tetragonal ZnMnF4 in #123; r2SCAN+rVV10 (remark: doubtful: it includes the strain energy of another functional's geometry); enthalpy of formation: -2.68 eV/atom
tetragonal GeSc2Se4 in #119; MACE-MPA-0 (machine-learned potential); enthalpy of formation: -1.20 eV/atom
hexagonal LiAl3 in #194; PET-OMat-S (machine-learned potential); enthalpy of formation: -0.07 eV/atom
monoclinic PbMoS2Se2 in #8; r²SCAN (remark: doubtful: it includes the strain energy of another functional's geometry); enthalpy of formation: -0.32 eV/atom
rhombohedral MgSnN2 (magnesium tin nitride) in #160; GGA-PBE; enthalpy of formation: -0.21 eV/atom
orthorhombic TaCoCu in #63; PET-OMat-S (machine-learned potential); enthalpy of formation: -0.01 eV/atom
orthorhombic Sr2InVS6 in #25; PET-OMat-S (machine-learned potential); enthalpy of formation: -1.14 eV/atom
anatase-type zirconia in #141; r²SCAN; enthalpy of formation: -3.70 eV/atom [experiment: ZrO2 (α, monoclinic, P21/c): formation enthalpy = -263.04 kcal/mol (single crystal, 298.15 K)]
orthorhombic WMoTe4 in #59; rVV10; enthalpy of formation: -0.08 eV/atom
orthorhombic SbNbS4 in #65; DFT-LDA; enthalpy of formation: -0.57 eV/atom
trigonal WMoB4 in #164, P-3m1 ordering, 0% unlike pairs; DFT-LDA (remark: doubtful: it includes the strain energy of another functional's geometry); enthalpy of formation: -0.44 eV/atom
Hf2NbN3 in P-3m1; PET-OMat-S (machine-learned potential); enthalpy of formation: -1.54 eV/atom
hexagonal RhCu in #187; r²SCAN (remark: doubtful: it includes the strain energy of another functional's geometry); enthalpy of formation: 0.09 eV/atom
Sc2AlP3 in P-6m2; SevenNet-l3i5 (machine-learned potential); enthalpy of formation: -1.03 eV/atom
CuPt-type Ga2AsSb; DFT-LDA; enthalpy of formation: -0.20 eV/atom
monoclinic InGaPSb in #8; r²SCAN (remark: doubtful: it includes the strain energy of another functional's geometry); enthalpy of formation: -0.29 eV/atom